Calculated properties

## bare (110) face of tungsten, reaction Ta(NMe2)5 → Ta(NMe2)4* + NMe2* (Ta(NMe2)5 = pentakis(dimethylamido)tantalum), lateral cell area 1.13 nm², under 10 Pa of gas
transition-state theory on rev-vdW-DF2//r²SCAN+rVV10 results
remark: this method missed its lab check on sticking probabilities; the adsorbed molecule has a nearly broken bond
Arrhenius activation energy of the reaction from the adsorbed state at 250 °C: 0.05 eV
log10 of the forward rate constant from the adsorbed state (s⁻¹) at 250 °C: 11.9

## orthorhombic Sr₂PbGe₂ in No. 65, DFT-r2SCAN optimised structure, a0 < c0 < b0
r²SCAN+SOC results
ρ₀λ product along a (constant mean free path approximation): 21.5 ×10⁻¹⁶ Ω m²
ρλ along the b axis at constant λ: 37.0 ×10⁻¹⁶ Ω m²
ρλ along the c axis at constant λ: 25.3 ×10⁻¹⁶ Ω m²
constant-mean-free-path ρλ (harmonic mean over the three principal axes): 26.5 ×10⁻¹⁶ Ω m²

## Cu native-oxide surrogate, Cu₂O(100) with 5.6 bridging OH per square nanometer, pentakis(dimethylamido)tantalum adsorbed, 1.43 nm² periodic slab model
transition-state theory on HSE06-D3(BJ)//r²SCAN+rVV10 results
remark: not checked against measurements
Ea(molecular desorption, 250 °C) in the Arrhenius rate law: 1.23 eV
log10 of the rate constant for non-dissociative desorption in s⁻¹ at 150 °C: 4.2
log10 of the rate constant for non-dissociative desorption in s⁻¹ at 250 °C: 7.0
log10 of the rate constant for non-dissociative desorption in s⁻¹ at 350 °C: 8.9
log10 of the rate constant for non-dissociative desorption in s⁻¹ at 450 °C: 10.2

## alpha-quartz SiO₂ in No. 154, fluorine-on-oxygen substitution, spin magnetic moments of 1 and 0 μB in charge states 0 and -1, respectively, metastable in charge state 0
r2SCAN results
remark: one charge is never the lowest (negative U); it has rearranged away from the named sites; such energies were too low in their lab check
vertical optical ionization energy, electron to the conduction band, initial charge state -1: 5.36 eV
vertical emission energy for radiative capture of a hole by the defect in charge state -1: 1.24 eV